ScZrGe4 [#59] / r2SCAN / atomic volume 18.2 Å³/atom